When ordered W<sub>0.25</sub>Mo<sub>0.75</sub>N in #187 ((0001) biaxial strain, ε = +1.5%) is calculated with PBE, the density of states within about 0.2 eV of the Fermi level is 0.392 states/eV per atom, the energy relative to the unstrained cell is 9.498 meV/atom and the mean in-plane stress, positive in tension is 9.884 GPa. When Ag<sub>2</sub>CuSn in #11 (-0.5% axial strain in the [001] direction) is calculated with PBEsol, the density of states within about 0.2 eV of the Fermi level is 0.249 states/eV per atom, the energy relative to the unstrained cell is 0.061 meV/atom and the uniaxial stress, positive in tension is -0.143 GPa. When ZrTaSi<sub>2</sub> in #59 is calculated with PBE, the density of states within about 0.2 eV of the Fermi level is 0.420 states/eV per atom. We ran LDA on FeNbSe<sub>4</sub> in #187 ((0001) biaxial strain, ε = -2.4%) and found that its density of states within about 0.2 eV of the Fermi level is 0.717 states/eV per atom, its spin polarisation near the Fermi level is -8.41 % and its largest spin moment on one atom is 1.498 μB. We ran PBEsol on CaMoO<sub>3</sub> in #63 ((001)-plane biaxial strain: -4.5%, cell clamped out of plane) and found that its density of states within about 0.2 eV of the Fermi level is 0.379 states/eV per atom and its mean in-plane stress, positive in tension is -22.61 GPa. When PtCuAl<sub>2</sub> in #4 is calculated with r²SCAN, the density of states within about 0.2 eV of the Fermi level is 0.239 states/eV per atom. We ran PBEsol+D3(BJ) on AuO<sub>4</sub>I in #121 and found that its density of states within about 0.2 eV of the Fermi level is 0.208 states/eV per atom. When HfZr<sub>2</sub>VN<sub>4</sub> in #25 (using the HfZr<sub>2</sub>TiN<sub>4</sub> cell parameters) is calculated with PBEsol, the density of states within about 0.2 eV of the Fermi level is 0.445 states/eV per atom, the spin polarisation near the Fermi level is 18.84 % and the largest spin moment on one atom is 1.158 μB. When an isolated sheet of VAsCl (using the VAsBr cell parameters) is calculated with PBE, the density of states within about 0.2 eV of the Fermi level is 1.059 states/eV per atom, the spin polarisation near the Fermi level is 99.43 % and the largest spin moment on one atom is 1.002 μB. When TiWAl<sub>6</sub> in #12 (+3% axial strain in the [010] direction) is calculated with r²SCAN, the density of states within about 0.2 eV of the Fermi level is 0.239 states/eV per atom, the energy relative to the unstrained cell is 8.241 meV/atom and the uniaxial stress, positive in tension is 5.842 GPa. When ZrReS<sub>4</sub> in #187 (using the MoReS<sub>4</sub> cell parameters) is calculated with PBE, the density of states within about 0.2 eV of the Fermi level is 0.831 states/eV per atom. We ran r²SCAN+D3(BJ) on Ba2AuSbS4 in Pmmm (at 1 GPa) (remark: doubtful) and found that its density of states within about 0.2 eV of the Fermi level is 0.274 states/eV per atom. We ran revTPSS on HgZnGaAs2 in P2/m and found that its density of states within about 0.2 eV of the Fermi level is 0.350 states/eV per atom. We ran PBE on RbLi4La in #191 and found that its density of states within about 0.2 eV of the Fermi level is 0.868 states/eV per atom. When MoPtSe4 in P-6m2 is calculated with LDA, the density of states within about 0.2 eV of the Fermi level is 0.510 states/eV per atom. We ran PBE on CsHgBr<sub>3</sub> in #221 (at 0.5 GPa) and found that its density of states within about 0.2 eV of the Fermi level is 0.149 states/eV per atom. We ran PBE on L12 Pd<sub>3</sub>Fe in #221 ((001) biaxial strain, ε = +2.4%) and found that its density of states within about 0.2 eV of the Fermi level is 0.865 states/eV per atom, its mean Fermi velocity is 3.114 10⁵ m/s, its spin polarisation near the Fermi level is -46.27 % and its largest spin moment on one atom is 3.318 μB. As measured, unstrained Pd3Fe (ordered, Pm-3m) has an ordered moment of 3.1 μB (for Fe). We ran RPBE on KFe<sub>2</sub>Se<sub>2</sub> in #139 (at 1.5 GPa) (remark: doubtful) and found that its density of states within about 0.2 eV of the Fermi level is 0.572 states/eV per atom. We ran PBEsol on Ti<sub>3</sub>Ta<sub>2</sub> in #156 and found that its density of states within about 0.2 eV of the Fermi level is 1.418 states/eV per atom. When an isolated sheet of ordered NbMoS<sub>2.5</sub>Se<sub>1.5</sub> (biaxial strain ε<sub>∥</sub> = +3%) is calculated with GFN1-xTB (tight binding), the density of states within about 0.2 eV of the Fermi level is 0.970 states/eV per atom, the energy relative to the unstrained cell is 14.84 meV/atom and the mean in-plane stress, positive in tension is 2.195 N/m. We ran LDA on Ni<sub>2</sub>H in #166 and found that its density of states within about 0.2 eV of the Fermi level is 1.180 states/eV per atom, its mean Fermi velocity is 2.126 10⁵ m/s, its spin polarisation near the Fermi level is -43.13 % and its largest spin moment on one atom is 0.185 μB. When Sr2RuSnO6 in I4/m, no. 87 ((001) biaxial strain, ε∥ = +1.6%, ε⊥ = 0) is calculated with PBEsol, the density of states within about 0.2 eV of the Fermi level is 0.462 states/eV per atom, the spin polarisation near the Fermi level is -99.34 %, the largest spin moment on one atom is 1.387 μB, the energy relative to the unstrained cell is 6.183 meV/atom and the mean in-plane stress, positive in tension is 5.198 GPa. When ordered Hf<sub>0.5</sub>Zr<sub>0.5</sub>W<sub>2</sub> in #216 ((001) biaxial strain, ε = +3%) is calculated with PBE, the density of states within about 0.2 eV of the Fermi level is 0.453 states/eV per atom, the energy relative to the unstrained cell is 30.33 meV/atom and the mean in-plane stress, positive in tension is 8.405 GPa. When OsFe3B4 in Pm is calculated with r²SCAN, the density of states within about 0.2 eV of the Fermi level is 0.526 states/eV per atom, the spin polarisation near the Fermi level is -57.18 % and the largest spin moment on one atom is 2.284 μB. We ran PBE on delafossite PrCuO<sub>2</sub> (+2% axial strain in the [1-100] direction) (remark: doubtful: the cells may be in different spin or electronic states, so their differences needn't come from the stated change) and found that its density of states within about 0.2 eV of the Fermi level is 1.103 states/eV per atom, its mean Fermi velocity is 0.596 10⁵ m/s and its energy relative to the unstrained cell is 0.736 meV/atom. When AuAg<sub>2</sub>Bi<sub>2</sub> in #64 ((100) biaxial strain, ε = -1.2%) is calculated with r²SCAN (remark: doubtful), the density of states within about 0.2 eV of the Fermi level is 0.430 states/eV per atom. When Cu2Al3 in Immm (-0.8% uniaxial strain along [100]) is calculated with PBE+D3(BJ), the density of states within about 0.2 eV of the Fermi level is 0.348 states/eV per atom. When ZrNb2MoN4 in P-3m1 is calculated with PBEsol, the density of states within about 0.2 eV of the Fermi level is 0.380 states/eV per atom, the shear modulus (Hill average) is 193.5 GPa, the Young's modulus (Hill average) is 481.8 GPa, the elastic constant C11 is 497.6 GPa, the elastic constant C12 is 204.2 GPa and the elastic constant C13 is 185.7 GPa. When Ta<sub>2</sub>F in #12 is calculated with PBEsol (remark: doubtful: it relaxed to a cell whose proportions differ from the given one's by over 8%), the density of states within about 0.2 eV of the Fermi level is 0.609 states/eV per atom and the mean Fermi velocity is 5.038 10⁵ m/s. When SrTi<sub>3</sub>O<sub>6</sub> in #123 is calculated with vdW-DF-cx, the density of states within about 0.2 eV of the Fermi level is 0.415 states/eV per atom, the spin polarisation near the Fermi level is 72.60 % and the largest spin moment on one atom is 1.602 μB. We ran revPBE on CuTiN<sub>2</sub> in #194 and found that its density of states within about 0.2 eV of the Fermi level is 0.713 states/eV per atom. We ran WC+SOC on hcp Cu and found that its density of states within about 0.2 eV of the Fermi level is 0.328 states/eV per atom and its mean Fermi velocity is 9.607 10⁵ m/s.